G0W0 from r²SCAN gives orthorhombic NiMnF8 in Imm2 (start: r²SCAN) an E_g (G0W0/r2SCAN) of 3.09 eV, a minimum direct quasiparticle gap within a single spin channel (G_0W_0, r²SCAN starting point) of 3.21 eV, a CBM spin splitting (G0W0, r²SCAN starting point) of 0.00 eV and a spin splitting ΔE_VBM (G₀W₀/r²SCAN) of 0.00 eV.